First-principles data

## GaAl2As2Sb in I-4m2
PET-OMAD-S+D3(BJ) (machine-learned potential) results
lowest zone-center optical phonon frequency (negative if imaginary): 62.96 cm⁻¹

## TiAl in Pnma, on the lattice of TiSi
DFT (PBEsol) results
mean nearest-neighbour distance: 2.488 Å
⟨d⟩ from the Al site to its 9 NNs: 2.562 Å

## LaIr2 in Fd-3m
r2SCAN meta-GGA results
density of states N(E) averaged over approximately EF ± 0.2 eV: 0.499 states/eV per atom

## AuAg2Sb in P3m1
DFT (PBEsol) results
remark: without LO-TO splitting
highest Γ-point phonon frequency: 164 cm⁻¹

## Pd (palladium) in Fm-3m, under 8 GPa pressure
DFT (PBEsol) results
unit-cell edge length a: 3.829 Å
calculated density: 12.59 g cm⁻³
mean nearest-neighbour distance: 2.707 Å
minimum distance from Pd to its nearest neighbors: 2.707 Å
longest center-to-vertex distance in the Pd coordination polyhedron: 2.707 Å
volumetric change: -3.497 %
experiment: Pd (cubic, Fm-3m) at ambient pressure: density 12.02 g/cm³ (293 K); Pd (fcc, Fm-3m) at ambient pressure: a = 3.89 Å (298 K)

## rock-salt NaCl in Fm-3m
HSE06@PBE results
calculated smallest direct gap: 6.484 eV
experiment: band gap 8.8 eV (cubic)

## α-GeTe in R3m, +1.6% biaxial strain in the (0001) plane, other dimensions held
DFT (PBEsol) results
strain energy: 5.004 meV per atom
average in-plane stress (tensile positive): 1.875 GPa

## Al2PSb in R3m
r²SCAN+D4 results
remark: doubtful: it includes the strain energy of another functional's geometry
ΔEf: -0.39 eV per atom

## AlBP2 in P-4m2, at the lattice parameters of GaBP2
DFT (PBE) results
electron effective mass: 0.40 mₑ

## antiperovskite Sr3PbO
DFT (PBEsol) results
longitudinal sound speed in the polycrystalline material: 4.005 km/s
transverse sound velocity vt of the polycrystalline aggregate: 2.492 km/s
elastic Debye temperature θD: 272.9 K

## Mg3Al5 in Amm2
DFT (PBEsol) results
avg. distance from Al to its 12 NNs: 2.947 Å

## GeSi3 in P3m1
DFT (PBE) results
hole effective mass (harmonic mean over directions): 0.206 mₑ